We ran PET-OMAD-S (machine-learned potential) on Ti₄Al₃Ag (I4/mmm) and found that its bulk modulus B0 is 110 GPa.
When YCd2NbO6 (R3) is calculated with r2SCAN, the average volume per atom is 13.2 Å³ per atom.